First-principles data

Crystal; System; Functional; Remark; Result
3-layer stack of BN in Ab Bc Cb stacking; sites lettered from the bottom, anions in capitals; DFT-LDA; not checked against measurements; "V_2 − V_1 (mean electrostatic potential at each layer's atoms, layers numbered from the bottom) 160.8 mV; V_3 − V_2 (mean electrostatic potential at each layer's atoms, layers numbered from the bottom) -12.6 mV"
5-layer stack of MoS2 in AbA CaC BcB CbC BcB stacking; sites lettered from the bottom, anions in capitals; rev-vdW-DF2 with spin-orbit coupling; not checked against measurements; "V_2 − V_1 (mean electrostatic potential at each layer's atoms, layers numbered from the bottom) 71.2 mV; V_3 − V_2 (mean electrostatic potential at each layer's atoms, layers numbered from the bottom) 61.7 mV; V_4 − V_3 (mean electrostatic potential at each layer's atoms, layers numbered from the bottom) -0.4 mV; V_5 − V_4 (mean electrostatic potential at each layer's atoms, layers numbered from the bottom) -8.7 mV"
5-layer stack of WS2 in AbA CaC AbA BcB CaC stacking; sites lettered from the bottom, anions in capitals; DFT-LDA; not checked against measurements; "V_2 − V_1 (mean electrostatic potential at each layer's atoms, layers numbered from the bottom) 90.4 mV; V_3 − V_2 (mean electrostatic potential at each layer's atoms, layers numbered from the bottom) -78.0 mV; V_4 − V_3 (mean electrostatic potential at each layer's atoms, layers numbered from the bottom) -78.4 mV; V_5 − V_4 (mean electrostatic potential at each layer's atoms, layers numbered from the bottom) -91.0 mV"
3-layer WSe2 with AbA BcB CaC stacking; sites lettered from the bottom, anions in capitals; DFT-LDA; not checked against measurements; "V_2 − V_1 (mean electrostatic potential at each layer's atoms, layers numbered from the bottom) -51.9 mV; V_3 − V_2 (mean electrostatic potential at each layer's atoms, layers numbered from the bottom) -77.9 mV"